Simulation summary

Formula, Functional, Remark, Result
CoSn₂/AlAs(110) metal-semiconductor junction, r2SCAN with HSE06 band edges, this method failed its lab check, electron Schottky barrier 0.80 eV; hole Schottky barrier 1.20 eV
BaGe₀.₂₅Hf₀.₇₅O₃/PbHfO₃ interface on PbHfO₃(001), a dielectric-dependent hybrid with spin–orbit coupling, -, valence band step from PbHfO3 to BaGe0.25Hf0.75O3 -1.088 eV; theoretical energy gap of BaGe0.25Hf0.75O3 5.854 eV; theoretical energy gap of PbHfO₃ 3.484 eV
R3̄m Y₂C(101̄4) covered by P4/nmm ZrSiS(001), r2SCAN+rVV10, -, interfacial work of separation 1.50 J/m2; minimum interfacial distance 2.89 Å; work function of ZrSiS minus that of Y₂C 1.97 eV
NbGe₂/Ga₂AsSb(001) metal-semiconductor junction, DFT-r2SCAN, -, interfacial energy γ 1.06 J/m2